First-principles data

When the (100) face of GaZnTiHf (space group I-4m2) (8.2 Å film) is calculated with DFT-r2SCAN, the mean NN distance is 2.779 Å, the film thickness measured between the outermost atomic centers is 6.288 Å and the min. internuclear distance is 2.741 Å. When an iron-for-copper substitution in CuPt4 (space group C2/m) (1 in 6) is calculated with DFT-PBEsol, the spin polarization near the Fermi level is -3.62 %, the cell spin magnetic moment is 4.618 μB and the highest spin magnetic moment among all atomic sites is 3.189 μB. We ran DFT-r2SCAN on a neutral palladium vacancy in AgAuPdSc (space group I-4m2) (32-atom cell) and found that its average DOS within approximately ±0.4 eV of the Fermi level is 0.431 states/eV per atom. We ran r2SCAN+D4 on a bismuth-for-zinc substitution (site 2 of 6) in Zn6CdS7 (space group R3m) (1 in 18) and found that its calculated max. energy gap near EF is 1.172 eV and its calculated energy gap between occupied and unoccupied states is 0.822 eV. When Rb2NaRhBr6 (space group P-3m1) is calculated with r2SCAN+rVV10, the calculated max. energy gap near EF is 1.733 eV and the calculated energy gap between occupied and unoccupied states is 1.733 eV. When the (100) face of Zn4YCa (space group Immm) (8.8 Å film) is calculated with DFT-HSE06, the average DOS within approximately ±0.2 eV of the Fermi level is 0.689 states/eV per atom. When Sb4Te3 (space group R-3m) is calculated with DFT-HSE06, the calculated energy gap between occupied and unoccupied states is 0.027 eV. When SnLiBr3 (space group P-1) is calculated with DFT-HSE06, the calculated max. energy gap near EF is 3.315 eV and the calculated energy gap between occupied and unoccupied states is 3.315 eV.